DFT results

formula, space group, case, theory, remark, result
hexagonal NaIrTe2, P63/mmc, -, vdW-DF3-opt2, -, hole mass (harmonic mean over directions) 0.569 m_e
tetragonal BaAuSi3, I4mm, -, r2SCAN meta-GGA, -, energy of formation -0.38 eV per atom
monoclinic CdInGaSe2Te2, C2, -, DSH, -, theoretical smallest direct gap 2.057 eV
trigonal PSeCl, P3m1, -, r2SCAN+D3(BJ), -, mean electron mass 0.34 electron masses
cubic CoNi3In4, Im-3m, -, DFT-LDA, -, theoretical band gap 0.00 eV
CsRb3Ca4As2Sb2, I4mm, -, r2SCAN meta-GGA, -, volume 38.7 Å³ per atom
zinc-blende BeSe, F-43m, "+2.4% biaxial strain in (111), no Poisson relaxation", CAM-B3LYP, -, lowest optical phonon at the zone centre (negative if imaginary) 465.2 cm⁻¹
ZrCoCuZn, F-43m, -, DFT (PBEsol), -, theoretical band gap 0.00 eV
monoclinic RbKCd2As2, C2/m, -, PET-OMAD-S (machine-learned potential), -, volume 30.5 Å³ per atom
tetragonal BaPt2Au4, I4/mmm, -, r2SCAN meta-GGA, -, resistivity at 300 K 28.9 μΩ cm
triclinic YScS4, P-1, -, r2SCAN meta-GGA, -, mean electronic relative permittivity 7.088; long-wavelength refractive index (mean over directions) 2.662
rhombohedral Sn2AsI, R-3m, -, DFT-LDA, -, density of states within about 0.2 eV of the Fermi level 0.130 states/eV per atom
Sn2S2SeTe, P3m1, -, MS0, -, theoretical band gap 0.00 eV
orthorhombic MgCdZn3Te5, Imm2, -, PET-MAD-S 1.6 (machine-learned potential), without LO-TO splitting, top optical phonon 295 cm⁻¹
monoclinic Ag2ZnTiS3Te, Cm, -, HSE06 hybrid DFT, -, volume 24.0 Å³ per atom
CsNaMg2Sb2, P4mm, -, r2SCAN meta-GGA, -, static permittivity 11.9
cubic Mg6GeO8, Fm-3m, -, r2SCAN0, -, theoretical band gap 7.38 eV
tetragonal Zn2GeSiN4, I-4, "-3% biaxial strain in (001), no Poisson relaxation", r2SCAN meta-GGA, -, "energy relative to the unstrained cell 29.59 meV/atom; mean in-plane stress, positive in tension -15.35 GPa"
rhombohedral InGa3AlAs5, R3m, -, HISS+SOC, -, theoretical band gap 1.10 eV
rhombohedral PbSiCSn, R3m, -, AM05, -, volume 21.6 Å³ per atom
monoclinic Al5Ga, C2, -, DFT (PBEsol), -, energy of formation 0.25 eV per atom
Pt5IrGe2Si, Amm2, -, DFT (PBEsol), -, elastic Debye temperature 222.1 K
cubic TiIr7, Fm-3m, -, r2SCAN meta-GGA, -, lattice constant a 7.693 Å; density 20.33 g/cm³; mean distance to the nearest neighbour 2.720 Å; shortest distance from Ir to its first shell of neighbours 2.720 Å; longest distance from Ir to its first shell of neighbours 2.720 Å
CuInSSe, I212121, -, SevenNet-0 (machine-learned potential), without LO-TO splitting, top optical phonon 264 cm⁻¹
orthorhombic AgInAu2, Pmm2, -, HSE06 hybrid DFT, -, theoretical band gap 0.00 eV
rhombohedral CsBrF2, R-3m, -, HSE06 hybrid DFT, -, volume 32.2 Å³ per atom
triclinic MgCdSn2P2As2, P1, "ε_[100] = -1.5%, uniaxial", HSEsol, -, lowest optical phonon at the zone centre (negative if imaginary) 61.41 cm⁻¹
rhombohedral Sn2GeSi2, R-3m, -, DFT (PBEsol), -, density of states within about 0.2 eV of the Fermi level 0.139 states/eV per atom; shear modulus (Hill average) 30.24 GPa; Young's modulus (Hill average) 77.48 GPa; elastic constant C11 98.40 GPa; elastic constant C12 43.00 GPa; elastic constant C13 30.61 GPa
In2C3N6, C2/m, on the lattice of Y2C3N6, HSE06 hybrid DFT, -, theoretical band gap 1.34 eV
monoclinic Ca4Cu3AuGa2, Cm, -, r2SCAN+D4+SOC, -, volume 20.8 Å³ per atom
triclinic MgZn4S4Te, P1, -, OFR2, doubtful: it includes the strain energy of another functional's geometry, energy of formation -0.90 eV per atom
monoclinic BaTe3, C2/m, -, HSE06 hybrid DFT, -, volume 37.5 Å³ per atom